With rev-vdW-DF2//r2SCAN+rVV10, we obtain for the reaction Mg-O-H* + ZrCl4 → Mg-O-ZrCl3* + HCl (next cycle's ligand exchange; following O-H* + MgCp2 → O-Mg(C5H5)* + CpH and then O-Mg(C5H5)* + H2O → O-Mg(OH)* + CpH; the grafted Mg is bonded to two O and one OH of the surface) on (101)-oriented alpha-cristobalite SiO2 with a silanol number of 4.9 OH/nm2 (all single silanols) (lateral cell size 1.63 nm²) (remark: r2SCAN+rVV10 missed its lab check on barriers; no saddle was found; other bonds change too; the reference surface relaxed to a lower form; the starting fragment isn't quite the equation's; the surface rearranged as it relaxed) a forward barrier from the adsorbed state of 1.81 eV.
With HSE06, we obtain for an O vacancy near the interface of ZrO2/SiO2 on Si(001) (1.7 Å into the amorphous SiO2 from interface 3, the second interface of SiO2 with ZrO2, at a site bonded to 2 Si) (remark: one site in one model) a net magnetic moment (spin only) in charge state +1 of 1 Bohr magnetons, a minimum silicon–silicon separation across the vacancy in the +1 charge state of 3.78 Å and a largest Hirshfeld-projected spin on any one atom, an Si atom, charge state +1 of 0.62 Bohr magnetons.
Calculations on O-site S in ordered Hf0.5Zr0.5O2 in Pc, No. 7 (2Hf+2Zr-coordinated O site (mean 2.19 Å), net spin polarization 0 μB in the +6 charge state and 1 μB in the +5 charge state) with HISS (remark: it has rearranged away from the named sites; one charge is never the lowest (negative U); an unsure charge correction; a lower structure may be missing; the host also self-traps holes; such values missed their lab check) yield a vertical luminescence energy for valence-band hole capture, initial defect charge +5 of 0.80 eV and a vertical optical transition energy for hole ionization at q = +6 of 5.36 eV.
Calculations on a C atom (in C2H6HfN; bonded to 3 H and N; one of 2 alike) of the adsorbed product of the step O-H* + (O)2Hf(NMe2)2* → (O)3Hf(NMe2)* + HNMe2 (earlier: Hf(NMe2)4 binds at O-H and loses NMe2 as HNMe2, then the grafted group loses NMe2 as HNMe2 to another O-H) on hydroxylated (001) face of monoclinic-phase HfO2 bearing 7.6 bridging OH groups per square nanometer (at a coverage of 0.95/nm²) with r2SCAN ΔSCF on r2SCAN+rVV10 geometries (remark: its lab check passed, but had no case like this; the product may have lower forms) yield a C 1s binding energy (referenced to the vacuum level of the adsorbate-free surface, calibrated to one measured line) of 290.19 eV.